{"formula": "Zr6CN5", "sg": "C2/m, No. 12", "case": "+2% [010] uniaxial strain", "xc": "r2SCAN", "mean atomic volume [Å³ per atom]": 12.4}
{"formula": "Sr3RuFe2O9", "sg": "P-3m1, No. 164", "case": "under biaxial strain of -1% in the (11-20) plane", "xc": "PBEsol", "mean atomic volume [Å³ per atom]": 11.2}